GGA-PBE run on tetragonal TiO2 (titanium dioxide) (P42/nmc, tetragonal), with the lattice vectors of HfO2 finished: direction-averaged hole mass mh (harmonic mean) = 1.372 m_e; vs measured: unstrained TiO2 (anatase, I41/amd): hole mass 0.8 m_e
GGA-PBE run on FePtPdNi (Pmmm), -2.4% biaxial strain in the (010) plane finished: N(E) within ~0.2 eV of EF = 0.901 states/eV per atom, degree of spin polarisation around EF = -56.77 %, highest spin magnetic moment among all atomic sites = 3.163 Bohr magnetons, strain energy = 13.59 meV atom⁻¹, mean in-plane stress σ∥ (positive = tensile) = -6.859 GPa
revPBE run on hexagonal MoRu3 (P-6m2, hexagonal) finished: calculated band-gap energy = 0.00 eV
r²SCAN run on orthorhombic F4MnNi (Cmmm, orthorhombic) finished: magnetic moment = 0.50 μB/atom